Simulation summary

| Crystal | Case | Method | Remark | Result |
|---|---|---|---|---|
| SiO2 layer on Si0.75Ge0.25(001) strained to match silicon in-plane | Si dangling bond (backed by two Si and one Ge, a centre of the Pb family) with added O near the interface, within Si0.75Ge0.25, 0.9 Å from interface no. 1 | HSE06 | one site in one model; the site was built around H, so may be tight; a lower structure may be missing; the passivant also bonds to other atoms; includes a wider rearrangement of the stack; its rebonding leaves an atom further out short of a bond; not checked against measurements | passivation reaction energy (negative if exothermic) exchanging atoms with O2 molecules (Fermi level at mid-gap of Si0.75Ge0.25) -4.70 eV; passivation reaction energy (negative if exothermic) from H2O, releasing H2 (Fermi level at mid-gap of Si0.75Ge0.25) -2.09 eV |
| N vacancy with added O near the interface of Si3N4 on the polar faces of Al0.25Ga0.75N | in Al0.25Ga0.75N, 3.9 Å from the metal-polar Al0.25Ga0.75N(0001)/Si3N4 interface (no. 1) | HISS | one site in one model; not checked against measurements | passivation reaction energy (negative if exothermic) exchanging atoms with O2 molecules (Fermi level at mid-gap of Al0.25Ga0.75N) -5.53 eV; passivation reaction energy (negative if exothermic) from H2O, releasing H2 (Fermi level at mid-gap of Al0.25Ga0.75N) -2.78 eV |